Calculated properties

## amorphous InGaZnO_x (In/Ga/Zn molar ratio 2/3/1), O atom (bonded to 1 In, 1 Ga and 1 Zn; 3.30 Å from the defect) at an O vacancy (charge 0; the missing O was bonded to 1 In, 1 Ga and 2 Zn; nearest metals Ga at 1.3 Å, Zn at 1.8 Å, Zn at 1.9 Å, In at 2.4 Å and In at 3.3 Å)
r2SCAN results
remark: such values missed their lab check; a learned potential made the glass
quadrupole coupling C_Q of ¹⁷O: 4.74 MHz
field-gradient asymmetry η: 0.24

## amorphous In-Ga-O with In:Ga = 1:5, O atom (bonded to 3 Ga; to 4 Ga without the defect; 3.33 Å from the defect) at interstitial H (charge +1; as a hydroxyl; nearest metals Ga at 2.5 Å, Ga at 2.6 Å, In at 2.7 Å, Ga at 3.2 Å and Ga at 3.4 Å)
LAK on r2SCAN geometries results
remark: such values missed their lab check; a learned potential made the glass; includes a lasting rearrangement of the glass
quadrupole coupling C_Q of ¹⁷O: 3.26 MHz

## amorphous Ga-Zn-O with Ga:Zn = 1:5, O atom (bonded to 1 Ga and 3 Zn; 2.92 Å from the defect) at interstitial H (charge +1; as a hydroxyl; nearest metals Ga at 2.4 Å, Zn at 2.4 Å, Zn at 2.5 Å, Ga at 2.6 Å and Zn at 2.7 Å)
HSE06 on r2SCAN geometries results
remark: such values missed their lab check; a learned potential made the glass
quadrupole coupling C_Q of ¹⁷O: -2.32 MHz

## amorphous Ga-Zn oxide (Ga:Zn = 1:1), O atom (bonded to 1 Ga and 2 Zn; 3.90 Å from the defect) at interstitial H (charge -1; as H on metal; nearest metals Ga at 1.6 Å, Zn at 2.1 Å, Ga at 2.9 Å, Zn at 3.0 Å and Zn at 3.3 Å)
HSE06 on r2SCAN geometries results
remark: such values missed their lab check; a learned potential made the glass; usually not the lowest form at this charge
quadrupole coupling C_Q of ¹⁷O: -4.28 MHz

## amorphous InGaZnO4, O atom (bonded to 1 In, 1 Ga and 1 Zn; 2.62 Å from the defect) at an O vacancy with one H 4.1 Å away (charge -1; as H on metal; the missing O was bonded to 2 Ga and 1 Zn; the metals nearest to the vacant site are In at 2.0 Å, In at 2.1 Å, In at 2.4 Å, Ga at 2.8 Å and Ga at 3.5 Å)
LAK on r2SCAN geometries results
remark: such values missed their lab check; a learned potential made the glass; it may ionize in a larger cell; metals trap two of the electrons, and in HSE06 such forms are almost never as stable as charge +1
quadrupole coupling C_Q of ¹⁷O: 5.79 MHz

## amorphous In-Ga-O with In:Ga = 2:1, O atom (bonded to 3 In and 1 Ga at 2.04 to 2.25 Å), defect-free, melt-quenched sample 3
r2SCAN results
remark: such values missed their lab check; a learned potential made the glass; the sign means little, as η is near 1
quadrupole coupling C_Q of ¹⁷O: 2.09 MHz
field-gradient asymmetry η: 0.95

## amorphous In-Ga-O with In:Ga = 1:2, O atom (bonded to 1 In and 2 Ga; 3.17 Å from the defect) at an O vacancy (charge 0; the missing O was bonded to 3 Ga; nearest metals Ga at 1.5 Å, In at 2.2 Å, Ga at 2.8 Å, Ga at 2.9 Å and Ga at 3.4 Å)
HSE06 on r2SCAN geometries results
remark: such values missed their lab check; a learned potential made the glass
quadrupole coupling C_Q of ¹⁷O: 4.53 MHz

## amorphous InGaZnO_x (In/Ga/Zn molar ratio 1/1/2), O atom (bonded to 1 In, 1 Ga and 1 Zn at 1.82 to 2.26 Å), defect-free, melt-quenched sample 7
HSE06 on r2SCAN geometries results
remark: such values missed their lab check; a learned potential made the glass
quadrupole coupling C_Q of ¹⁷O: 5.71 MHz

## amorphous InGaZnO_x (In/Ga/Zn molar ratio 1/3/6), O atom (bonded to 1 Ga and 3 Zn; 2.93 Å from the defect) at an O vacancy with one H 3.7 Å away (charge -1; as H on metal; the missing O was bonded to 1 Ga and 3 Zn; the metals nearest to the vacant site are Ga at 1.3 Å, Ga at 1.7 Å, Zn at 2.3 Å, Zn at 3.3 Å and Zn at 3.4 Å)
LAK on r2SCAN geometries results
remark: such values missed their lab check; a learned potential made the glass; metals trap two of the electrons, and in HSE06 such forms are almost never as stable as charge +1
quadrupole coupling C_Q of ¹⁷O: -2.44 MHz

## amorphous In-Zn-O with In:Zn = 1:3, O atom (bonded to 1 In and 2 Zn at 1.95 to 2.12 Å), defect-free, melt-quenched sample 7
r2SCAN results
remark: such values missed their lab check; a learned potential made the glass; the sign means little, as η is near 1
quadrupole coupling C_Q of ¹⁷O: -2.30 MHz
field-gradient asymmetry η: 0.97

## amorphous Ga-Zn-O with Ga:Zn = 2:1, O atom (bonded to 2 Ga and 1 Zn; 2.76 Å from the defect) (the lower in coupling of 2 such) at an O vacancy with one H 3.6 Å away (charge -1; as H on metal; the missing O was bonded to 2 Ga and 1 Zn; the metals nearest to the vacant site are Ga at 1.5 Å, Ga at 1.6 Å, Zn at 2.1 Å, Ga at 3.2 Å and Ga at 3.2 Å)
r2SCAN results
remark: such values missed their lab check; a learned potential made the glass; metals trap two of the electrons; includes a lasting rearrangement of the glass
quadrupole coupling C_Q of ¹⁷O: 5.19 MHz
field-gradient asymmetry η: 0.73

## amorphous In-Ga-Zn oxide (In:Ga:Zn = 2:1:1), O atom (bonded to 3 In and 1 Ga at 1.82 to 2.53 Å), defect-free, quenched sample 8
HSE06 on r2SCAN geometries results
remark: such values missed their lab check; a learned potential made the glass
quadrupole coupling C_Q of ¹⁷O: -4.57 MHz

## amorphous In-Zn-O with In:Zn = 2:1, O atom (bonded to 2 In and 2 Zn; 2.95 Å from the defect) at interstitial H (charge -1; as H on metal; nearest metals Zn at 1.6 Å, Zn at 2.4 Å, In at 2.7 Å, In at 3.3 Å and In at 3.4 Å)
LAK on r2SCAN geometries results
remark: such values missed their lab check; a learned potential made the glass; usually not the lowest form at this charge
quadrupole coupling C_Q of ¹⁷O: -2.09 MHz

## amorphous InGaZnO_x (In/Ga/Zn molar ratio 2/1/3), O atom (bonded to 2 Ga and 1 Zn; 2.60 Å from the defect) at an O vacancy holding two H (charge 0; as two H on metals; the missing O was bonded to 2 In and 2 Zn; nearest metals In at 2.2 Å, In at 2.2 Å, Zn at 2.4 Å, Zn at 3.1 Å and Zn at 3.1 Å)
HSE06 on r2SCAN geometries results
remark: such values missed their lab check; a learned potential made the glass
quadrupole coupling C_Q of ¹⁷O: 6.25 MHz

## amorphous In-Zn-O with In:Zn = 5:1, O atom (bonded to 3 In; to 4 In and 1 Zn without the defect; 1.53 Å from the defect) at interstitial H (charge -1; as a hydroxyl; nearest metals Zn at 2.2 Å, In at 2.4 Å, In at 2.5 Å, In at 2.7 Å and In at 3.1 Å)
HSE06 on r2SCAN geometries results
remark: such values missed their lab check; a learned potential made the glass; the structure isn't a minimum in HSE06; it may ionize in a larger cell; metals trap two of the electrons, and in HSE06 such forms are almost never as stable as charge +1; includes a lasting rearrangement of the glass
quadrupole coupling C_Q of ¹⁷O: -1.47 MHz

## amorphous InGaZnO_x (In/Ga/Zn molar ratio 10/1/1), O atom (bonded to 3 In and 1 Zn at 2.01 to 2.20 Å), defect-free, melt-quenched sample 6
HSE06 on r2SCAN geometries results
remark: such values missed their lab check; a learned potential made the glass
quadrupole coupling C_Q of ¹⁷O: 5.15 MHz

## amorphous InGaZnO_x (In/Ga/Zn molar ratio 1/2/1), O atom (bonded to 3 Ga at 1.82 to 2.08 Å), defect-free, melt-quenched sample 6
HSE06 on r2SCAN geometries results
remark: such values missed their lab check; a learned potential made the glass
quadrupole coupling C_Q of ¹⁷O: 5.38 MHz

## amorphous Ga-Zn-O with Ga:Zn = 1:2, O atom (bonded to 1 Ga and 2 Zn; 3.07 Å from the defect) at interstitial H (charge -1; as H on metal; nearest metals Ga at 1.6 Å, Zn at 2.9 Å, Zn at 3.1 Å, Ga at 3.2 Å and Zn at 3.4 Å)
HSE06 on r2SCAN geometries results
remark: such values missed their lab check; a learned potential made the glass; usually not the lowest form at this charge
quadrupole coupling C_Q of ¹⁷O: 4.46 MHz

## amorphous InGaZnO_x (In/Ga/Zn molar ratio 1/4/1), O atom (bonded to 3 Ga; 3.32 Å from the defect) at an O vacancy holding two H (charge +2; as one H on metal and a hydroxyl; the missing O was bonded to 3 Ga and 1 Zn; nearest metals Ga at 1.8 Å, Ga at 2.0 Å, Ga at 2.4 Å, Zn at 2.7 Å and Ga at 3.5 Å)
LAK on r2SCAN geometries results
remark: such values missed their lab check; a learned potential made the glass
quadrupole coupling C_Q of ¹⁷O: 5.69 MHz

## amorphous In-Ga-Zn oxide (In:Ga:Zn = 5:1:6), O atom (neighbours Ga at 1.85 Å (which has 4 O), Zn at 2.10 Å (4 O), Zn at 2.11 Å (4 O), In at 2.48 Å (6 O); 1.64 Å from the defect) at an O vacancy (charge +2; the missing O was bonded to 1 In, 1 Ga and 2 Zn; nearest metals Zn at 1.9 Å, Zn at 2.2 Å, Ga at 2.4 Å, In at 2.6 Å and Zn at 3.1 Å)
HSE06 on r2SCAN geometries results
remark: such values missed their lab check; a learned potential made the glass
quadrupole coupling C_Q of ¹⁷O: -3.04 MHz
field-gradient asymmetry η: 0.77

## amorphous InGaZnO_x (In/Ga/Zn molar ratio 3/2/1), O atom (bonded to 3 In and 1 Zn; 3.00 Å from the defect) at interstitial H (charge -1; as H on metal; nearest metals Ga at 1.6 Å, Zn at 1.8 Å, Ga at 2.9 Å, Ga at 3.2 Å and In at 3.4 Å)
LAK on r2SCAN geometries results
remark: such values missed their lab check; a learned potential made the glass; usually not the lowest form at this charge
quadrupole coupling C_Q of ¹⁷O: -2.13 MHz

## amorphous Ga-Zn-O with Ga:Zn = 5:1, O atom (bonded to 1 Ga and 2 Zn; 3.49 Å from the defect) at an O vacancy holding one H (charge +1; as H on metal; the missing O was bonded to 3 Ga; nearest metals Ga at 1.9 Å, Ga at 2.0 Å, Ga at 2.3 Å, Ga at 3.4 Å and Ga at 3.4 Å)
r2SCAN results
remark: such values missed their lab check; a learned potential made the glass
quadrupole coupling C_Q of ¹⁷O: 5.23 MHz
field-gradient asymmetry η: 0.41

## amorphous In-Zn-O with In:Zn = 1:2, O atom (bonded to 1 In and 2 Zn; to 2 In and 2 Zn without the defect; 2.56 Å from the defect) at an O vacancy with two H 4.1 and 4.2 Å away (charge 0; as two H on metals; the missing O was bonded to 4 In; the metals nearest to the vacant site are In at 2.3 Å, In at 2.6 Å, In at 2.6 Å, In at 2.8 Å and Zn at 3.0 Å)
HSE06 on r2SCAN geometries results
remark: such values missed their lab check; a learned potential made the glass
quadrupole coupling C_Q of ¹⁷O: 4.66 MHz

## amorphous Ga2O3, O atom (bonded to 3 Ga; 2.53 Å from the defect) at interstitial H (charge -1; as H on metal; nearest metals Ga at 1.6 Å, Ga at 1.8 Å, Ga at 2.8 Å, Ga at 2.8 Å and Ga at 3.0 Å)
LAK on r2SCAN geometries results
remark: such values missed their lab check; a learned potential made the glass; usually not the lowest form at this charge; includes a lasting rearrangement of the glass
quadrupole coupling C_Q of ¹⁷O: 3.78 MHz